DFT results

| formula | system | theory | remark | net spin on all the Hf atoms [electrons] | net spin on all the O atoms [electrons] | net spin on all the Y atoms [electrons] | net spin on all the Zr atoms [electrons] |
|---|---|---|---|---|---|---|---|
| ferroelectric orthorhombic HfO₂ | Zr-Y pair (Zr_{Hf}–Y_{Hf}), charge +1, spin 1, about C1 symmetry | HSE06 | the electron may be partly the host's own | -0.08 | 2.07 | 0.00 | 0.00 |